Calculations on H in Rh with 8 ppm Ir at 135 °C and +1.2 GPa with PBE with harmonic transition-state theory and trapping (remark: positive pressure is hydrostatic tension) yield a log10 of the apparent D in m²/s of -12.18. With PBE, we obtain for the monoclinic Sr2Ta3N6(001) surface (C2/m) a work function of 2.70 eV. With r²SCAN+rVV10, we obtain for Lu2Y6N7 (Fm-3m) a formation energy of -1.90 eV per atom. With r²SCAN+rVV10, against HSE06's band edges, we obtain for a hydrogen interstitial in rhombohedral Ca2BiI (R-3m) a defect's donor level, below the conduction-band bottom of 1.12 eV, a defect's acceptor level, above the valence-band top of 0.46 eV and a defect's deepest level, from the nearer band edge of 0.46 eV. Calculations on triclinic CsZnSnF5 (P-1) with r²SCAN+U, scaled to measurement yield an energy of Mn²⁺'s emission from r2SCAN+U of 1.94 eV. With PBE, we obtain for cubic BaSn3 (Pm-3m) a net magnetic moment of 0.00 μB per atom. With the learned potential PET-MAD (on structures that it relaxed and DFT didn't), we obtain for cubic Mg2FeH6 (Fm-3m) (ion: H, by: vacancy) a migration barrier for H by vacancies, by a learned potential of 0.62 eV and a migration barrier for H by vacancies in all three directions, by a learned potential of 0.62 eV. Calculations on the (001) surface of ZrVGe (I4/mmm) with r²SCAN+rVV10 yield a surface energy of 2.02 J/m². With r²SCAN, we obtain for hexagonal AcPdGe (P6_3/mmc) a net magnetic moment of 0.00 μB per atom. Calculations on tetragonal K2ZnP2O6 (P-42_1m) with r²SCAN+U, scaled to measurement yield an energy of Mn²⁺'s emission from r2SCAN+U of 2.28 eV. Calculations on MoS2 grown at 1100 °C (anion share 1) with Nb at a doping level of 10^20.7 cm⁻³ with VASP (PBEsol with hybrid band edges) (remark: in holes, at the solubility limit) yield a log10 of the doping limit per cm³ of 19.96. With our DFT code (r²SCAN), we obtain for CuAlO2, doped with 10^19.3 cm⁻³ Mg, grown at 410 °C with anion share 0.62 and copper share 1 and 10^−1 bar of hydrogen, annealed at 410 °C (remark: hydrogen from H2 or its compound with the anion, whichever gives it the lower chemical potential; an upper limit) a log10 of the compensating charge per cm³ of 12.